DFT results

PBEsol predicts that Sn substituting for Ta (next to 5 Pd and 9 Ta) in tetragonal Ta$_5$Pd$_2$ (I4/mmm, no. 139) (1 in 25) has a density of states within about 0.4 eV of the Fermi energy of 0.836 states/eV per atom.

HSE06+D3(BJ) predicts that orthorhombic Nb$_{10}$SeO$_3$ (Amm2, no. 38) (remark: doubtful) has a density of states within about 0.4 eV of the Fermi energy of 0.495 states/eV per atom.

PBEsol gives tetragonal V$_4$MnAl (P4/mmm, no. 123) a density of states within about 0.4 eV of the Fermi energy of 1.129 states/eV per atom.

r2SCAN+SOC gives Lu substituting for Y in rhombohedral Mg$_3$Y$_2$Cu (R$\bar{3}$m, no. 166) (1 in 8) a density of states within about 0.4 eV of the Fermi energy of 0.801 states/eV per atom.

HSE06 gives UOs2 (P63/mmc) a density of states within about 0.4 eV of the Fermi energy of 0.777 states/eV per atom.

HSEsol predicts that I substituting for Te (site 2 of 2) in monoclinic Nb$_2$Te (C2/m, no. 12) (1 in 12) has a density of states within about 0.4 eV of the Fermi energy of 0.449 states/eV per atom.

PBEsol predicts that a neutral Sn-site vacancy in orthorhombic Pd$_5$CuSn$_2$ (Pbam, no. 55) (32-atom cell) has a density of states within about 0.4 eV of the Fermi energy of 0.287 states/eV per atom.

r2SCAN gives TaPtCu4 (F-43m) (remark: doubtful: the average over energy may be far from the value at the Fermi level itself, and can even change the other way) a density of states within about 0.4 eV of the Fermi energy of 0.421 states/eV per atom.

PBEsol gives a neutral Cu-site vacancy (site 4 of 4) in monoclinic Mg$_3$YCu$_8$ (Cm, no. 8) (36-atom cell) a density of states within about 0.4 eV of the Fermi energy of 0.458 states/eV per atom.

r2SCAN gives Cd substituting for Nb in A15 Nb3Al (Pm-3n) (1 in 24) a density of states within about 0.4 eV of the Fermi energy of 0.964 states/eV per atom.

r2SCAN gives tetragonal Mg$_6$GaAl (P4/mmm, no. 123) a density of states within about 0.4 eV of the Fermi energy of 0.393 states/eV per atom.

LDA predicts that Ga substituting for Si (next to 6 Ti and 3 Zr) in ZrTiSi (P31m) (1 in 9) has a density of states within about 0.4 eV of the Fermi energy of 0.898 states/eV per atom.

PBEsol predicts that a neutral Sn-site vacancy in monoclinic Pd$_4$Cu$_3$Sn$_2$ (C2/m, no. 12) (36-atom cell) has a density of states within about 0.4 eV of the Fermi energy of 0.348 states/eV per atom.

LDA gives Ni substituting for Si in hexagonal barium disilicide (P6/mmm, no. 191) (1 in 24) a density of states within about 0.4 eV of the Fermi energy of 0.487 states/eV per atom.

HSE06 gives a neutral O interstitial defect in cubic AgCuAl$_6$ (Fm$\bar{3}$m, no. 225) (32-atom cell) a density of states within about 0.4 eV of the Fermi energy of 0.301 states/eV per atom.

optB88-vdW gives a neutral C-site vacancy (site 1 of 3) in rhombohedral Hf$_4$TaC$_5$ (R$\bar{3}$m, no. 166) (30-atom cell) a density of states within about 0.4 eV of the Fermi energy of 0.226 states/eV per atom.

MS1 gives S substituting for As (next to 4 Ga) in trigonal Ga$_5$Al$_3$N$_6$As$_2$ (P3m1, no. 156) (1 in 6) a density of states within about 0.4 eV of the Fermi energy of 0.075 states/eV per atom.

HSE06 gives Ga substituting for Cu (site 1 of 2) in luzonite Cu$_3$AsS$_4$ (1 in 12) (remark: doubtful: the run may have ended in a false, metastable or unconverged electronic or spin state) a density of states within about 0.4 eV of the Fermi energy of 0.113 states/eV per atom.

LDA predicts that a neutral Ga vacancy in Ti6CuGa2 (P-62m) (27-atom cell) has a density of states within about 0.4 eV of the Fermi energy of 1.463 states/eV per atom.

r2SCAN predicts that Au substituting for Pd (next to 3 Pb and 6 Yb) in YbPdPb (P-62m) (16.7% Au) (remark: doubtful: the average over energy may be far from the value at the Fermi level itself, and can even change the other way) has a density of states within about 0.4 eV of the Fermi energy of 4.554 states/eV per atom.

MS-PBEl predicts that Ag substituting for Rh in orthorhombic Ir$_5$Rh (Amm2, no. 38) (1 in 6) has a density of states within about 0.4 eV of the Fermi energy of 1.216 states/eV per atom.

HSE06 gives As substituting for P (5-fold site) in orthorhombic molybdenum diphosphide (Cmc2$_1$, no. 36) (4.17% As) a density of states within about 0.4 eV of the Fermi energy of 0.113 states/eV per atom.

r2SCAN+SOC gives monoclinic Ba$_3$Pt$_7$Sn$_2$ (C2/m, no. 12) a density of states within about 0.4 eV of the Fermi energy of 0.392 states/eV per atom.

rMS-RPBEl gives a neutral Ta-site vacancy (site 3 of 5) in trigonal Ta$_5$Nb$_3$C$_2$N$_2$ (P3m1, no. 156) (48-atom cell) a density of states within about 0.4 eV of the Fermi energy of 0.399 states/eV per atom.

optB88-vdW gives Pt substituting for Cu (site 1 of 3) in orthorhombic PdCu$_5$ (Cmmm, no. 65) (1 in 30) a density of states within about 0.4 eV of the Fermi energy of 0.309 states/eV per atom.

SCAN+rVV10 gives tetragonal CaIrAl$_6$ (P4/mmm, no. 123) a density of states within about 0.4 eV of the Fermi energy of 0.345 states/eV per atom.

r2SCAN-L gives orthorhombic Hf$_2$ScPt$_2$Ag$_3$ (Amm2, no. 38) a density of states within about 0.4 eV of the Fermi energy of 0.532 states/eV per atom and a ΔE$_{mix}$ vs. P$\bar{6}$2m Sc$_3$Pt$_2$Ag$_3$ and P$\bar{6}$2m Hf$_3$Pt$_2$Ag$_3$ of -6.446 meV atom⁻¹.

LDA predicts that a neutral Al-on-Ti antisite (14-fold site) in Ti6Al2P (P-62m) (54-atom cell) has a density of states within about 0.4 eV of the Fermi energy of 0.951 states/eV per atom.

HSE06 predicts that the neutral Y self-interstitial in hexagonal Y$_3$PtAl$_3$Si$_2$ (P$\bar{6}$2m, no. 189) (27-atom cell) has a density of states within about 0.4 eV of the Fermi energy of 0.324 states/eV per atom.

SCAN gives orthorhombic Ce$_2$Si$_7$ (Cmmm, no. 65) a density of states within about 0.4 eV of the Fermi energy of 0.882 states/eV per atom.

LDA (VWN) predicts that orthorhombic Ru$_2$Ni$_3$Al$_2$Si$_3$ (Amm2, no. 38) has a density of states within about 0.4 eV of the Fermi energy of 0.314 states/eV per atom.

HSE06 gives a neutral Nb interstitial in Nb2AuC (R-3m) (28-atom cell) a density of states within about 0.4 eV of the Fermi energy of 0.394 states/eV per atom.